Computed values

(0001)-oriented wurtzite-phase ZnO, surface-hydroxylated to 5.6 bridging OH groups/nm², surface Zn atom (bonded to 3 O, and to O of the adsorbate; 1.3 Å below the adsorbate-free surface's top heavy atom) beside intact adsorbed CO, adsorption density 0.92 nm⁻² | r2SCAN ΔSCF on r2SCAN+rVV10 geometries (remark: the slab has an unscreened polarization field; a bond of the surface opens) | final-state (screening) contribution to the Zn 2p3/2 binding energy shift from the substrate line 0.19 eV